We ran rev-vdW-DF2 on the (101) surface of PdAgSn4 in P4/mmm (3.8 Å film) (remark: doubtful: it includes the strain energy of another functional's geometry) and found that its surface formation energy is 0.58 J/m².
When the tetragonal V2HfCaO8(100) surface in I-4m2 (7.0 Å slab) is calculated with PBEsol+U (remark: doubtful: it includes the strain energy of another functional's geometry), the surface formation energy is 0.51 J/m².
When the (010) surface of NbW in Cmmm (6.8 Å film) is calculated with DFT (PBEsol), the surface formation energy is 3.05 J/m².
When the (100) surface of Sr2Pd2Ga in Fdd2 (10.1 Å film) is calculated with PET-OMAD-S (machine-learned potential), the surface formation energy is 0.82 J/m².
We ran DFT (PBEsol) on the tetragonal Zn4MoTi5(110) surface in P4/mmm (8.9 Å slab) and found that its surface formation energy is 2.10 J/m².
We ran PET-OMat-S (machine-learned potential) on the tetragonal ZrY2As3(110) surface in I4/mmm (8.4 Å slab) and found that its surface formation energy is 0.59 J/m².
When the orthorhombic PtLaGe2(001) surface in Cmcm (8.8 Å slab) is calculated with rev-vdW-DF2 (remark: doubtful: it includes the strain energy of another functional's geometry), the surface formation energy is 1.09 J/m².
When the tetragonal Ga2PtRhCa(100) surface in P4/nmm (6.4 Å slab) is calculated with r2SCAN+rVV10 (remark: doubtful: it includes the strain energy of another functional's geometry), the surface formation energy is 1.49 J/m².
We ran DFT-LDA on the alpha-IrLi2O3(010) surface (12.6 Å slab) (remark: doubtful: it includes the strain energy of another functional's geometry) and found that its surface formation energy is 3.25 J/m².
When the tetragonal ZnTiMg(001) surface in P4/nmm (10.3 Å slab) is calculated with r2SCAN+D3(BJ), the surface formation energy is 0.95 J/m².
We ran DFT (PBEsol) on the orthorhombic BiNb5(100) surface in Cmmm (9.2 Å slab) and found that its surface formation energy is 1.89 J/m².
We ran DFT (PBEsol) on the orthorhombic InZr4Sc(010) surface in Cmmm (7.1 Å slab) and found that its surface formation energy is 2.02 J/m².